Relaxed structures from a DFT study of EtSH adsorbed on GaN(10-10), with one NH2 on each top Ga and one H on each top N

They can include metastable forms and reference structures, such as a clean host or a free molecule. Learned potentials proposed many of the starting structures, and made any amorphous part.

A slab (C2Ga48H42N60S), relaxed in r2SCAN+rVV10 with the first 72 atoms held:
153
Lattice="10.8451 0 0 -4.9375 9.0948 0 0 0 35" pbc="T T F"
H 2.153 0.94 5
H 4.947 2.454 5.001
H 7.739 3.969 5
H -0.313 5.485 5.001
H 2.476 7.003 5
H 5.271 8.517 5.001
H 4.32 0.944 5.148
H 7.113 2.458 5.148
H -0.94 3.975 5.149
H 1.854 5.49 5.149
H 4.644 7.007 5.148
H -3.407 8.523 5.148
N 1.445 0.383 5.471
N 4.237 1.899 5.471
N 7.03 3.414 5.471
N -1.023 4.93 5.472
N 1.769 6.446 5.472
N 4.561 7.962 5.471
H 8.385 1.216 6.479
H 0.332 2.733 6.479
H 3.125 4.248 6.479
H 5.918 5.764 6.479
H -2.135 7.279 6.479
H 0.656 8.796 6.479
Ga 1.394 0.711 7.309
Ga 4.186 2.227 7.309
Ga 6.979 3.743 7.309
Ga -1.074 5.258 7.309
Ga 1.718 6.775 7.31
Ga 4.51 8.29 7.309
N 8.537 0.934 7.448
N 0.484 2.45 7.448
N 3.276 3.966 7.448
N 6.068 5.481 7.448
N -1.985 6.997 7.448
N 0.807 8.513 7.448
Ga 6.809 0.778 8.312
N 3.084 0.95 8.274
Ga -1.244 2.294 8.312
N 5.876 2.466 8.274
Ga 1.548 3.81 8.312
N 8.668 3.982 8.274
Ga 4.341 5.326 8.312
N 0.615 5.498 8.275
Ga -3.712 6.841 8.312
N 3.407 7.013 8.274
Ga -0.92 8.357 8.312
N 6.199 8.529 8.274
N 7.122 0.198 10.128
Ga 2.789 1.514 10.105
N -0.93 1.714 10.127
Ga 5.582 3.03 10.106
N 1.862 3.23 10.127
Ga 8.374 4.546 10.106
N 4.654 4.745 10.127
Ga 0.321 6.062 10.106
N -3.399 6.261 10.127
Ga 3.113 7.577 10.106
N -0.607 7.777 10.128
Ga 5.905 9.093 10.105
Ga 5.421 0.001 11.048
N 1.697 0.198 11.031
Ga 8.213 1.517 11.047
N 4.489 1.714 11.031
Ga 0.16 3.033 11.048
N 7.282 3.229 11.032
Ga 2.952 4.549 11.048
N -0.771 4.745 11.031
Ga 5.745 6.064 11.048
N 2.021 6.261 11.031
Ga -2.309 7.58 11.048
N 4.813 7.777 11.031
Ga 1.396 0.76 12.862
N 8.516 0.955 12.876
Ga 4.187 2.276 12.864
N 0.464 2.471 12.876
Ga 6.979 3.791 12.865
N 3.255 3.986 12.876
Ga -1.074 5.306 12.864
N 6.048 5.502 12.877
Ga 1.717 6.822 12.863
N -2.005 7.017 12.877
Ga 4.511 8.338 12.862
N 0.786 8.533 12.876
Ga 6.815 0.757 13.797
N 3.098 0.956 13.785
Ga 9.609 2.274 13.797
N 5.888 2.473 13.789
Ga 1.555 3.788 13.799
N -2.166 3.988 13.789
Ga 4.347 5.302 13.798
N 0.627 5.503 13.787
Ga 7.141 6.818 13.8
N 3.42 7.017 13.781
Ga -0.913 8.335 13.799
N -4.631 8.533 13.781
Ga -0.009 0.023 15.596
N 7.108 0.193 15.622
Ga 2.783 1.536 15.602
N 9.908 1.714 15.622
Ga 5.577 3.048 15.609
N 1.853 3.228 15.626
Ga -2.474 4.56 15.611
N 4.646 4.741 15.629
Ga 0.314 6.079 15.607
N 7.438 6.254 15.632
Ga 3.104 7.598 15.598
N -0.617 7.772 15.628
N 1.716 0.177 16.477
N 4.508 1.689 16.487
N 7.304 3.198 16.49
N -0.75 4.72 16.49
N 2.042 6.238 16.482
N 4.831 7.758 16.467
Ga 8.227 1.464 16.588
Ga 0.168 2.992 16.595
Ga 2.957 4.511 16.59
Ga 5.745 6.038 16.576
Ga -2.303 7.547 16.587
Ga 0.49 9.055 16.589
H 1.538 0.545 17.418
H 4.327 2.053 17.428
H 7.15 3.535 17.444
H -0.935 5.085 17.431
H 1.863 6.613 17.42
H 4.649 8.14 17.403
N 8.566 0.769 18.304
N 0.5 2.335 18.332
N 3.269 3.867 18.339
N -2.009 6.908 18.337
N 0.8 8.392 18.328
N 5.986 5.456 18.365
H 7.836 0.11 18.569
H -0.205 1.64 18.574
H 2.57 3.161 18.573
H 5.27 4.761 18.58
H -2.767 6.285 18.604
H 0.086 7.714 18.586
H 8.581 1.495 19.017
H 5.856 6.207 19.037
H -1.982 7.633 19.046
H 5.741 0.002 19.058
H 0.429 3.047 19.052
H 3.187 4.58 19.057
H 6.041 2.42 19.441
H 7.383 4.505 19.557
S 7.923 3.573 20.393
C 6.397 2.57 20.465
H 6.71 1.595 20.847
H 5.029 4.162 20.964
H 4.419 2.545 21.325
C 5.312 3.175 21.334
H 5.654 3.286 22.363

A slab (C2Ga48H42N60S), relaxed in r2SCAN+rVV10 with the first 72 atoms held:
153
Lattice="10.8451 0 0 -4.9375 9.0948 0 0 0 35" pbc="T T F"
H 2.153 0.94 5
H 4.947 2.454 5.001
H 7.739 3.969 5
H -0.313 5.485 5.001
H 2.476 7.003 5
H 5.271 8.517 5.001
H 4.32 0.944 5.148
H 7.113 2.458 5.148
H -0.94 3.975 5.149
H 1.854 5.49 5.149
H 4.644 7.007 5.148
H -3.407 8.523 5.148
N 1.445 0.383 5.471
N 4.237 1.899 5.471
N 7.03 3.414 5.471
N -1.023 4.93 5.472
N 1.769 6.446 5.472
N 4.561 7.962 5.471
H 8.385 1.216 6.479
H 0.332 2.733 6.479
H 3.125 4.248 6.479
H 5.918 5.764 6.479
H -2.135 7.279 6.479
H 0.656 8.796 6.479
Ga 1.394 0.711 7.309
Ga 4.186 2.227 7.309
Ga 6.979 3.743 7.309
Ga -1.074 5.258 7.309
Ga 1.718 6.775 7.31
Ga 4.51 8.29 7.309
N 8.537 0.934 7.448
N 0.484 2.45 7.448
N 3.276 3.966 7.448
N 6.068 5.481 7.448
N -1.985 6.997 7.448
N 0.807 8.513 7.448
Ga 6.809 0.778 8.312
N 3.084 0.95 8.274
Ga -1.244 2.294 8.312
N 5.876 2.466 8.274
Ga 1.548 3.81 8.312
N 8.668 3.982 8.274
Ga 4.341 5.326 8.312
N 0.615 5.498 8.275
Ga -3.712 6.841 8.312
N 3.407 7.013 8.274
Ga -0.92 8.357 8.312
N 6.199 8.529 8.274
N 7.122 0.198 10.128
Ga 2.789 1.514 10.105
N -0.93 1.714 10.127
Ga 5.582 3.03 10.106
N 1.862 3.23 10.127
Ga 8.374 4.546 10.106
N 4.654 4.745 10.127
Ga 0.321 6.062 10.106
N -3.399 6.261 10.127
Ga 3.113 7.577 10.106
N -0.607 7.777 10.128
Ga 5.905 9.093 10.105
Ga 5.421 0.001 11.048
N 1.697 0.198 11.031
Ga 8.213 1.517 11.047
N 4.489 1.714 11.031
Ga 0.16 3.033 11.048
N 7.282 3.229 11.032
Ga 2.952 4.549 11.048
N -0.771 4.745 11.031
Ga 5.745 6.064 11.048
N 2.021 6.261 11.031
Ga -2.309 7.58 11.048
N 4.813 7.777 11.031
Ga 1.395 0.759 12.862
N 8.516 0.955 12.875
Ga 4.188 2.276 12.862
N 0.463 2.471 12.876
Ga 6.98 3.791 12.864
N 3.256 3.987 12.876
Ga -1.074 5.307 12.864
N 6.048 5.502 12.877
Ga 1.718 6.822 12.864
N -2.005 7.018 12.877
Ga 4.509 8.338 12.862
N 0.787 8.534 12.877
Ga 6.817 0.757 13.799
N 3.098 0.955 13.781
Ga 9.607 2.273 13.797
N 5.89 2.472 13.786
Ga 1.556 3.79 13.797
N -2.165 3.989 13.789
Ga 4.347 5.304 13.8
N 0.626 5.504 13.788
Ga 7.139 6.819 13.799
N 3.419 7.019 13.786
Ga -0.912 8.334 13.8
N -4.633 8.533 13.781
Ga 10.833 0.019 15.597
N 7.112 0.194 15.627
Ga 2.784 1.539 15.597
N 9.9 1.71 15.622
Ga 5.575 3.052 15.604
N 1.855 3.231 15.621
Ga -2.476 4.564 15.61
N 4.645 4.745 15.627
Ga 0.318 6.077 15.61
N 7.438 6.257 15.629
Ga 3.106 7.596 15.606
N -0.616 7.771 15.631
N 1.716 0.18 16.468
N 4.507 1.693 16.478
N 7.301 3.205 16.489
N -0.75 4.715 16.49
N 2.041 6.237 16.489
N 4.834 7.754 16.481
Ga 8.22 1.476 16.59
Ga 0.174 2.982 16.587
Ga 2.959 4.509 16.596
Ga 5.749 6.028 16.591
Ga -2.308 7.554 16.576
Ga 0.489 9.063 16.587
H 1.533 0.561 17.404
H 4.33 2.06 17.419
H 7.119 3.57 17.43
H -0.907 5.053 17.443
H 1.858 6.603 17.43
H 4.655 8.131 17.418
N 8.533 0.801 18.324
N 0.509 2.291 18.304
N 3.288 3.854 18.333
N 6.058 5.39 18.342
N 0.786 8.425 18.337
N -2.059 6.97 18.362
H 7.817 0.123 18.579
H -0.217 1.628 18.569
H 2.583 3.159 18.576
H 5.357 4.687 18.579
H -2.772 6.274 18.583
H 0.028 7.802 18.606
H 5.752 0.057 19.044
H 0.526 3.015 19.02
H -2.182 7.718 19.039
H 8.548 1.494 19.063
H 3.218 4.566 19.053
H 5.98 6.108 19.056
H -1.941 3.783 19.416
H -0.65 5.996 19.524
C -1.709 4.095 20.438
S -0.169 5.08 20.411
H -2.525 4.729 20.787
H -0.736 2.236 20.983
C -1.533 2.889 21.344
H 8.388 2.309 21.387
H -1.282 3.197 22.36
